Computed values

crystal; symmetry; functional; result
Au1 Ir1 Zn2; P4/mmm, #123; r²SCAN; "second-order elastic constant C11 272 GPa; second-order elastic constant C12 136 GPa; second-order elastic constant C13 165 GPa; second-order elastic constant C33 210 GPa; second-order elastic constant C44 87.8 GPa; second-order elastic constant C66 93.6 GPa"
Fe2 Ga1 Si1; Pm-3m, #221; r²SCAN; "second-order elastic constant C11 374 GPa; second-order elastic constant C12 169 GPa; second-order elastic constant C44 144 GPa"
scandium oxysulfide; P-3m1, #164; r²SCAN; "second-order elastic constant C11 247 GPa; second-order elastic constant C12 104 GPa; second-order elastic constant C13 97.4 GPa; second-order elastic constant C33 252 GPa; second-order elastic constant C44 96.8 GPa; second-order elastic constant C14 19.1 GPa"
Nb1 Pd2 Pt3; P21/m, #11; r²SCAN; second-order elastic constant C46 1.1 GPa
C12H12Br3N2Sb; P-1; r²SCAN+rVV10; "second-order elastic constant C24 -2.5 GPa; second-order elastic constant C25 -1.1 GPa; second-order elastic constant C26 18.3 GPa; second-order elastic constant C34 -0.1 GPa; second-order elastic constant C35 1.0 GPa; second-order elastic constant C36 -3.0 GPa"
Au2 Ir1 La4 Pt1; P2/m, #10; r²SCAN; second-order elastic constant C46 11.0 GPa
Ir2 Mn1 W1; P4/mmm, #123; r²SCAN; "second-order elastic constant C11 421 GPa; second-order elastic constant C12 190 GPa; second-order elastic constant C13 206 GPa; second-order elastic constant C33 507 GPa; second-order elastic constant C44 205 GPa; second-order elastic constant C66 250 GPa"
Cr2As; P-62m; r²SCAN; "second-order elastic constant C11 189 GPa; second-order elastic constant C12 65.4 GPa; second-order elastic constant C13 43.0 GPa; second-order elastic constant C33 148 GPa; second-order elastic constant C44 41.0 GPa"
Cu2Mn3O8; C2/m; r²SCAN+U; "second-order elastic constant C11 267 GPa; second-order elastic constant C12 99.6 GPa; second-order elastic constant C13 120 GPa; second-order elastic constant C22 370 GPa; second-order elastic constant C23 87.6 GPa; second-order elastic constant C33 223 GPa"
silver(II) disulfate; P-1, #2; r²SCAN; "second-order elastic constant C44 14.4 GPa; second-order elastic constant C55 21.0 GPa; second-order elastic constant C66 11.8 GPa; second-order elastic constant C14 5.3 GPa; second-order elastic constant C15 1.7 GPa; second-order elastic constant C16 -6.0 GPa"
TaFeCoAl; F-43m; r²SCAN; "second-order elastic constant C11 335 GPa; second-order elastic constant C12 125 GPa; second-order elastic constant C44 141 GPa"
La1 Mg1 Pt2 Zn2; P-3m1, #164; r²SCAN; "second-order elastic constant C11 173 GPa; second-order elastic constant C12 108 GPa; second-order elastic constant C13 61.1 GPa; second-order elastic constant C33 139 GPa; second-order elastic constant C44 31.6 GPa; second-order elastic constant C14 0.4 GPa"